Computed values

At the DD-PBE0 on HSE06 geometries level, a complex of a hydrogen interstitial defect and a carbon-on-oxygen substitution in monoclinic ZrO2 (charge 0, spin 1/2, on the O site with 3 Zr at a mean 2.09 Å, about C1 symmetry, nucleus: Zr with 6 O at 2.04 to 2.29 Å and 1 C at 2.33 Å, 2.33 Å from the atom with the most spin) (remark: this charge is never the stable one; the isotropic part lacks core polarization) shows a b(⁹¹Zr) (axial hf coupling, A∥ = a + 2b) of -6.53 MHz. At the PBEsol on HSE06 geometries level, an aluminum-on-zirconium substitution in ordered Hf0.5Zr0.5O2 in Pc (polar orthorhombic phase, Hf and Zr in alternate (001) planes, charge 0, spin 1/2, about C1 symmetry, nucleus: Zr with 7 O at 2.00 to 2.47 Å, 2.47 Å from the atom with the most spin) (remark: a lower, rearranged state exists; the isotropic part lacks core polarization) shows a b(⁹¹Zr) (axial hf coupling, A∥ = a + 2b) of -0.29 MHz. At the PBEsol on HSE06 geometries level, a complex of an oxygen interstitial and a zirconium-on-silicon substitution in α-quartz SiO2 (charge +2, spin 1, about C1 symmetry, nucleus: Zr with 5 O at 1.89 to 2.36 Å, part of the defect, 3.45 Å from the atom with the most spin) (remark: the isotropic part lacks core polarization) shows a b(⁹¹Zr) (axial hf coupling, A∥ = a + 2b) of -0.07 MHz.